Simulation summary

At the LAK on r2SCAN geometries level, an O atom (of a hydroxyl; neighbours In at 2.19 Å (which has 6 O), In at 2.20 Å (5 O), In at 2.29 Å (5 O); H at 0.997 Å; 1.0 Å from the defect) at interstitial H (charge +1; as a hydroxyl; nearest metals In at 2.5 Å, In at 2.7 Å, In at 2.7 Å, Zn at 2.7 Å and Ga at 2.7 Å) in a-InGaZnO₄ cooled at a rate of 3 × 10¹² K/s (remark: such values missed their lab check; a learned potential made the glass) shows a ¹⁷O QCC (C_Q) of -4.87 MHz and an asymmetry parameter η of the electric field gradient tensor of 0.19.